- the gas-phase reaction SiCl(CH3)3 + SiF(OH)(OSiH3)2 → Si(CH3)3(OSiF(OSiH3)2) + HCl, second reactant: a molecular model of a silanol beside a fluoride; surface modeled: silica: ωB97M-V//ωB97X-D3(BJ) Eckart tunneling factor at the highest transition state (100 °C) 1, Eckart tunneling factor at the highest transition state (200 °C) 1, Eckart tunneling factor at the highest transition state (300 °C) 1, Eckart tunneling factor at the highest transition state (400 °C) 1
- bixbyite In2O3 (Ia-3, no. 206), Cr_In defect, charge 0, spin 3/2, on the In site with 6 O at a mean 2.18 Å, about S6 symmetry, nucleus: In with 6 O at 2.13 to 2.24 Å, 3.81 Å from the atom with the most spin, mean of 6 alike: HSE06 (remark: the isotropic part lacks core polarization) principal ¹¹⁵In hyperfine value (smallest in size) 9.95 MHz, principal ¹¹⁵In hyperfine value (middle in size) 10.1 MHz, principal ¹¹⁵In hyperfine value (largest in size) 11.5 MHz
- hydrolysis of the Si–N bond in the silicon nitride cluster model Si(NHSiH3)2(OH)-NHSiH3 by water in aqueous solution, 3 additional explicit water molecules, pure water, associative pathway, not the lowest one found: ωB97M-V/SMD//B3LYP-D4 (remark: this method missed its lab check; ωB97M-V's Si-N barriers are far below those from measured etch rates) Gibbs energy barrier at 25 °C (largest rise from the reactants or any minimum reached first) 108.0 kJ/mol
- TiO2(101) (anatase, initially bare) after HF adsorption to a surface coverage of 1.7 per square nanometer, surface area of 1.16 nm² per cell: r²SCAN+rVV10 number of broken back bonds in the cell 0.0
- beta-Si3N4 (P63/m), As on N's site, on the N site with 3 Si neighbours at a mean 1.74 Å, net spin 1 μB at charge -1 and 0 μB at charge -2, in a metastable form at charge -2: r2SCAN (remark: one charge is never the lowest (negative U); from an extrapolated curve; such barriers missed their lab check, and real ones can be far lower) classical capture barrier from the configuration-coordinate curves (hole capture at charge -2) 1.35 eV
- amorphous HfO2 with 6.7 F per nm², butanethiol adsorbed, 1.19 nm² cell: transition-state theory on ωB97M-V//r²SCAN+rVV10 (remark: not checked against measurements; includes a rearrangement of the surface; one patch of a glass that a learned potential made; the slab has a lower form) Arrhenius activation energy of molecular desorption (250 °C) 1.26 eV, log10 of the rate constant of molecular desorption in s⁻¹ (150 °C) 3.0, log10 of the rate constant of molecular desorption in s⁻¹ (250 °C) 5.9, log10 of the rate constant of molecular desorption in s⁻¹ (350 °C) 7.8, log10 of the rate constant of molecular desorption in s⁻¹ (450 °C) 9.2
- amorphous oxide of Ga and Zn in the atomic ratio 5:1, O atom (bonded to 3 Ga at 1.84 to 1.88 Å) (the higher in coupling of 2 such), melt-quench model no. 1, without defects: r²SCAN with semicore states (remark: such values missed their lab check; a learned potential made the glass) quadrupole coupling C_Q of ¹⁷O 6.31 MHz
- a-InGaZnO (In:Ga:Zn = 5:1:3), Zn atom (neighbours O at 1.87, 2.02 and 2.31 Å; H at 1.60 Å; nearest metal Zn at 2.88 Å; 1.6 Å from the defect) at an O vacancy holding one H (charge +1; as H on metal; the missing O was bonded to 3 In and 1 Zn; nearest metals Zn at 1.8 Å, In at 2.2 Å, In at 2.3 Å, In at 2.5 Å and In at 3.6 Å): LAK ΔSCF on r²SCAN geometries (remark: not checked against measurements; a learned potential made the glass; without the cell's charged background, about 0.2 eV higher per unit of positive charge) core-level Zn 2p binding-energy shift (relative to its element's mean in the defect-free film) 0.88 eV